Compound & System & Functional & Remark & Harm. freq. [cm-1] \\
\hline
α-cristobalite SiO$_{2}$(101) slab bearing 4.9 single silanols (≡Si-OH) per square nanometer of surface & band of the Hf-O stretch of OH bonded to Hf (mixed with the bend of OH bonded to Hf; one mode per cell) at the reacting site after the step Hf-O-H* + SiMe3(NMe2) → Hf-O-SiMe3* + HNMe2 (earlier: HfCl4 binds at O-H and loses Cl as HCl, then H2O replaces the grafted group's Cl with OH, releasing HCl (three times)), in-plane cell area of 1.6 nm² & DFT (PBEsol) & such values missed their lab check in r2SCAN+rVV10; another conformer than in r2SCAN+rVV10; the product may have lower forms & 619 \\